Calculated properties

At the GGA-PBE level, the cesium manganese telluride Cs3MnTe3 [P63/m, hexagonal] shows a largest local moment of 3.68 μ_B, a J_s of 0.12 T, a magnitude of the spin polarization at the Fermi level of 100 % and a FM stabilisation energy against the most favourable competing order of 1 meV per magnetic atom.
At the GGA-PBE level, the gadolinium palladium antimonide GdPdSb [P63mc, hexagonal] shows a largest local moment of 6.94 μ_B, a J_s of 1.17 T, a magnitude of the spin polarization at the Fermi level of 39 % and a FM stabilisation energy against the most favourable competing order of 3 meV per magnetic atom.
At the r²SCAN level, the lithium palladium nitride Li4PdN2 [Immm, orthorhombic] shows a largest local moment of 0.60 μ_B, a J_s of 0.00 T and a FM stabilisation energy against the most favourable competing order of -87.9 meV per magnetic atom.
At the r²SCAN+U+rVV10 level, the mercury manganese tungsten bromide HgMnWBr7 [C2, monoclinic] shows a largest local moment of 4.52 μ_B, a J_s of 0.19 T and a FM stabilisation energy against the most favourable competing order of -175 meV per magnetic atom.
According to r²SCAN, intermetallic HfCo5 [P6/mmm, hexagonal] has a largest local moment of 1.83 μ_B, a J_s of 1.14 T, a magnitude of the spin polarization at the Fermi level of 61 % and a FM stabilisation energy against the most favourable competing order of 119.1 meV per magnetic atom.
At the r²SCAN level, the rubidium platinum fluoride RbPtF3 [Pm-3m, cubic] shows a largest local moment of 1.06 μ_B, a J_s of 0.00 T and a FM stabilisation energy against the most favourable competing order of -247 meV per magnetic atom.
At the r²SCAN+U level, Mo2O5 [C2/c] shows a largest local moment of 1.51 μ_B and a FM stabilisation energy against the most favourable competing order of -1.1 meV per magnetic atom.
At the r²SCAN+rVV10 level, UNI [P4/nmm, tetragonal] (remark: the magnetic order is undecided) shows a largest local moment of 1.61 μ_B, a J_s of 0.32 T and a FM stabilisation energy against the most favourable competing order of 0.0 meV per magnetic atom.
At the r²SCAN+rVV10 level, the silver tantalum chloride AgTaCl7 [P-1, triclinic] shows a largest local moment of 0.37 μ_B and a FM stabilisation energy against the most favourable competing order of -4 meV per magnetic atom.
According to r²SCAN, V2CrBC2 [Cmcm, orthorhombic] has a largest local moment of 1.66 μ_B, a J_s of 0.00 T, a magnitude of the spin polarization at the Fermi level of 0.0 % and a FM stabilisation energy against the most favourable competing order of -95 meV per magnetic atom.
At the GGA-PBE level, La3MnON4 [I4/mcm, tetragonal] shows a largest local moment of 1.11 μ_B, a J_s of 0.00 T, a magnitude of the spin polarization at the Fermi level of 0.0 % and a FM stabilisation energy against the most favourable competing order of -38.1 meV per magnetic atom.
According to r²SCAN, cubic Laves phase CaNi2 (remark: the magnetic order is undecided) has a largest local moment of 0.25 μ_B, a J_s of 0.10 T, a magnitude of the spin polarization at the Fermi level of 16 % and a FM stabilisation energy against the most favourable competing order of 3 meV per magnetic atom.
At the r²SCAN level, CuSeO4·H2O [P-1, triclinic] shows a largest local moment of 0.72 μ_B, a J_s of 0.00 T and a FM stabilisation energy against the most favourable competing order of -1 meV per magnetic atom.
At the r²SCAN+U level, KBiCrOsO6 [R3] shows a largest local moment of 2.31 μ_B, a J_s of 0.00 T and a FM stabilisation energy against the most favourable competing order of -135 meV per magnetic atom.
At the r²SCAN level, the lead titanium technetium oxide Pb2TiTcO6 [Pm, monoclinic] shows a largest local moment of 1.51 μ_B and a J_s of 0.00 T.
At the r²SCAN level, the lithium palladium sulfide LiPdS [P4/nmm, tetragonal] (remark: the magnetic order is undecided) shows a largest local moment of 0.55 μ_B, a J_s of 0.00 T, a magnitude of the spin polarization at the Fermi level of 0.0 % and a FM stabilisation energy against the most favourable competing order of -2.5 meV per magnetic atom.
At the GGA-PBE level, the uranium zinc germanide U4Zn7Ge6 [Im-3m, cubic] shows a largest local moment of 2.15 μ_B, a J_s of 0.00 T, a magnitude of the spin polarization at the Fermi level of 0.0 % and a FM stabilisation energy against the most favourable competing order of -108.9 meV per magnetic atom.
According to r²SCAN+rVV10, the lithium iron nitride Li3FeN2 [I-42d, tetragonal] has a largest local moment of 3.21 μ_B, a J_s of 0.00 T and a FM stabilisation energy against the most favourable competing order of -655.2 meV per magnetic atom.
At the r²SCAN level, the lithium manganese oxide Li4Mn3O7 [P1, triclinic] shows a largest local moment of 3.17 μ_B, a J_s of 1.07 T and a FM stabilisation energy against the most favourable competing order of 7 meV per magnetic atom.
At the r²SCAN level, intermetallic UAu2Bi7 [C2/m, monoclinic] shows a largest local moment of 2.52 μ_B, a J_s of 0.00 T, a magnitude of the spin polarization at the Fermi level of 0.0 % and a FM stabilisation energy against the most favourable competing order of -24 meV per magnetic atom.
At the r²SCAN+rVV10 level, NaV2HTe2 [P4/mmm, tetragonal] shows a largest local moment of 1.74 μ_B, a J_s of 0.00 T, a magnitude of the spin polarization at the Fermi level of 0.0 % and a FM stabilisation energy against the most favourable competing order of -370.3 meV per magnetic atom.
At the r²SCAN level, LiCrSe [P4/nmm] shows a largest local moment of 3.81 μ_B, a J_s of 0.00 T and a FM stabilisation energy against the most favourable competing order of -427 meV per magnetic atom.
According to r²SCAN, the tungsten manganese iron boride WMnFeB2 [Imm2, orthorhombic] has a largest local moment of 2.55 μ_B, a J_s of 0.00 T, a magnitude of the spin polarization at the Fermi level of 0.0 % and a FM stabilisation energy against the most favourable competing order of -89 meV per magnetic atom.
According to r²SCAN+rVV10, Cs2AgCoBr6 [I4/mmm] has a largest local moment of 2.20 μ_B and a magnitude of the spin polarization at the Fermi level of 100 %.